Calculated properties

Compound  Symmetry  Case  Method  Remark  Result
cleavage of the Ga–O bond by aqueous OH⁻ in the GaF$_2$(H$_2$O)-OGa(OH)$_2$(H$_2$O) cluster model of Ga$_2$O$_3$  -  microsolvated by 3 additional H2O, c(etchant) = 1 mol/L, bond hydrolysis  ωB97M-V/SMD//B3LYP-D4  this method missed its lab check; the metal has fewer neighbors than in many solids, so may react far more easily than its film; the metal may hold too few waters; ωB97M-V's barriers on metals are below measured ones; forms with a further bridge, which can be much lower, were left out  free energy of activation ΔG$_{act}$ (25 °C, max. rise from reactants or any prior minimum) 30.5 kJ/mol; base-10 logarithm of the per-bond Eyring rate in s⁻¹ at 25 °C and an etchant concentration of 1 mol L⁻¹ 7.4
2H-aluminum nitride  -  point defect Si$_\text{N}$, charge +2, spin 3/2, about C3v symmetry, nucleus: Al with 4 N at 1.85 to 1.94 Å and 1 Al at 2.61 Å, 4.6 Å from the atom with the most spin, mean of 3 alike  r2SCAN on HSE06 geometries  -  integrated spin magnetization in the atom's Voronoi volume 0.010 electrons
neutral I atom interacting with a neutral Ta atom in vacuum  -  lowest electronic state found, unrestricted calculation  scalar-relativistic PBE0  unlike r2SCAN's  N↑ − N↓ at 0.45 Å separation 2; N↑ − N↓ at 1.5 Å separation 2; N↑ − N↓ at 1.6 Å separation 2; N↑ − N↓ at 1.8 Å separation 2; N↑ − N↓ at 2 Å separation 2
La$_4$Si$_4$I$_3$  C2/m, #12  r2SCAN-optimized geometry with lattice parameters b < c < a  r2SCAN with spin–orbit coupling  without dispersion, so weakly bound layers or chains may lie too far apart  mean Fermi velocity v$_F$ 4.05 ×10⁵ m/s